Computed values

With r2SCAN meta-GGA, we obtain for Pd6YSrB (F-43m, No. 216) a volumetric mass density of 9.23 g/cm3, an energy above the convex hull of competing phases of -1 meV/atom, an atomization energy per atom of 4.80 eV/atom and a DOS at the Fermi level of 0.31 per eV per atom. With r2SCAN meta-GGA, we obtain for the (123) face of W2AcTlO8 (I-4, No. 82) (remark: perhaps lowered by a distortion) a surface energy σ of 0.53 J m⁻². Calculations on MgIn10Se10S6 (R-3m) with DD-r2SCANH with spin-orbit coupling yield a difference between the lowest direct and fundamental band gaps (E_dir − Eg) in DD-r2SCANH of 0.03 eV. Calculations on Zn5P2Se2 (P-4m2, No. 115) with a fit to the RPA's screening (on r2SCAN's bands) yield an inverse range of the dielectric screening of 1.24 Å⁻¹. With r2SCAN+rVV10, we obtain for the (0001) surface of CaC6 (R-3m) a WF of 3.18 eV. Calculations on Ca2SiB2O7 (P-42_1m, No. 113) with HSE06 hybrid DFT yield a calculated band gap of 7.72 eV. Calculations on the (001) face of PdMo2B2 (Pmmn, No. 59) with r2SCAN meta-GGA yield a surface energy σ of 1.93 J m⁻². Calculations on the (01-12) face of NaFeCO6Se (R3, No. 146) with r2SCAN+U yield a surface energy σ of 0.33 J m⁻². With r2SCAN meta-GGA, we obtain for the (001) face of CuFeS2 (copper iron sulfide) (I-42d, No. 122) (remark: may be polar) a surface energy σ of 0.81 J m⁻². With r2SCAN meta-GGA, we obtain for SnPtSc (F-43m, No. 216) a volumetric mass density of 9.18 g/cm3, an energy above the convex hull of competing phases of -125 meV/atom, an atomization energy per atom of 5.43 eV/atom and a DOS at the Fermi level of 0.87 per eV per atom. Calculations on GaMg15Ca7LiO24 (P3m1, No. 156) with PBE0 yield a mean atomic volume of 10.6 Å^3/atom. With r2SCAN+rVV10, we obtain for Sn7MoMg8Sb15I (P1, No. 1) a highest magnetic moment on any atom of 2.11 μB, a magnetization of 0.00 T and an energy change from FM to the most stable non-FM ordering of -1 meV per magnetic atom. Calculations on BaCu9Al4 (R-3m) with r2SCAN meta-GGA yield an elastic shear modulus of 30 GPa and a tensile modulus of 80 GPa. Calculations on Ag2Ba (P6/mmm, No. 191) with DFT-LDA yield a volumetric mass density of 7.24 g/cm3 and a DOS at the Fermi level of 0.35 per eV per atom. With r2SCAN meta-GGA, we obtain for ZnMn2O3 (C2/m) an elastic shear modulus of 62 GPa and a tensile modulus of 167 GPa. With r2SCAN+rVV10, we obtain for Zn2Bi6Te4Se2S5 (P-3m1, No. 164) a volumetric mass density of 6.84 g/cm3, an energy above the convex hull of competing phases of 60 meV/atom and an atomization energy per atom of 3.05 eV/atom. With r2SCAN meta-GGA, we obtain for the (0001) face of Pd3Sc (P6_3/mmc, No. 194) a surface energy σ of 1.57 J m⁻². Calculations on Ir8Sr3NaKSi8 (Cmmm, No. 65) with r2SCAN+rVV10 yield an elongation of the equilibrium morphology of 1, a flatness of the Wulff construction of 7.4, an area fraction of the dominant facet family in the Wulff shape of 79 %, an area-averaged γ of the equilibrium crystal shape (ECS) of 0.51 J m⁻², an energy of formation of a 5 nm nanocrystal of -0.668 eV/atom and a sphericity of the equilibrium crystal shape of 0.52. Calculations on the (013) face of Al3NiFe2 (Pmmm, No. 47) with r2SCAN meta-GGA yield a surface energy σ of 1.80 J m⁻². With r2SCAN meta-GGA, we obtain for the (11-20) surface of TlScTeO6 (P321) a surface energy σ of 1.16 J m⁻². Calculations on Sc16CsTe20 (P-6m2, No. 187) with r2SCAN+rVV10 yield a bulk modulus B of 24 GPa. With r2SCAN meta-GGA, we obtain for NiLuSi (P6_3/mmc, No. 194) a volumetric mass density of 8.80 g/cm3, an atomization energy per atom of 5.35 eV/atom and a DOS at the Fermi level of 0.619 per eV per atom. Calculations on La4SnO4Cl2 (I4/mmm) with r2SCAN+rVV10 yield a bulk modulus B of 69 GPa. With r2SCAN meta-GGA, we obtain for Re10Ta5TiN24 (C2/m, No. 12) a ΔEf of -0.55 eV/atom.